{"formula": "Sc3CoIn3Ge2", "sg": "P31m", "case": "As_{Ge}, 1 in 6", "xc": "DFT-LDA", "DOS within ~0.4 eV of E_F [states/eV per atom]": 0.535}
{"formula": "Ca2Ni3ZnSi4", "sg": "C222", "case": "Fe_{Ni} (4-fold site), 1 in 9", "xc": "GGA-PBEsol", "DOS within ~0.4 eV of E_F [states/eV per atom]": 0.476, "near-E_F spin polarization [%]": -4.26, "largest local magnetic moment (spin contribution) [μB]": 1.529}
{"formula": "Ti3Ge", "sg": "Pm-3n", "case": "Sb_{Ge}, 1 in 8", "xc": "HSE", "DOS within ~0.4 eV of E_F [states/eV per atom]": 1.013}
{"formula": "CaAu2Ge2", "sg": "I4/mmm", "case": "neutral H_{i}, 25-atom cell", "xc": "BEEF-vdW", "DOS within ~0.4 eV of E_F [states/eV per atom]": 0.312}